Simulation summary

gaseous W(vinyl)Cl5⁺, doublet, rearranged, cation of: pentachloro(vinyl)tungsten by ωB97X-D3(BJ) -> W partial atomic charge (Hirshfeld) 0.56 e, least positive Hirshfeld partial charge among the chlorine atoms 0.01 e, max. Hirshfeld charge on one Cl atom 0.15 e, Hirshfeld ρs(W) 0.73, lowest Hirshfeld spin population among the chlorine atoms 0.01, highest Cl Hirshfeld spin population 0.10
gaseous WOI⁻, triplet, anion of: iodooxotungsten by ωB97X-D3(BJ) (remark: a ground state's spin is unsure) -> W partial atomic charge (Hirshfeld) -0.17 e, O partial atomic charge (Hirshfeld) -0.43 e, I partial atomic charge (Hirshfeld) -0.40 e, Hirshfeld ρs(W) 2.03, Hirshfeld ρs(O) -0.06, Hirshfeld ρs(I) 0.03
gaseous WO2H2⁺, doublet, cation of: dihydridodioxotungsten by ωB97X-D3(BJ) -> W partial atomic charge (Hirshfeld) 1.09 e, least positive Hirshfeld partial charge among the oxygen atoms -0.09 e, max. Hirshfeld charge on one O atom 0.00 e, Hirshfeld charge on each H atom 0.00 e, Hirshfeld ρs(W) -0.08, lowest Hirshfeld spin population among the oxygen atoms 0.23
gaseous WOBr3, name: tribromooxotungsten by ωB97X-D3(BJ) -> W partial atomic charge (Hirshfeld) 0.54 e, O partial atomic charge (Hirshfeld) -0.27 e, least positive Hirshfeld partial charge among the bromine atoms -0.10 e, max. Hirshfeld charge on one Br atom -0.07 e, Hirshfeld ρs(W) 0.75, Hirshfeld ρs(O) -0.01